In experiments on MnWO4 (P2/c), the ordered moment is 4.42 μB (for Mn). manganese(II) tungstate (MnWO4) (P2/c) was studied in PBE+D3 (remark: D3 may have made this false), where its spin moment per Mn atom equals 3.90 Bohr magnetons.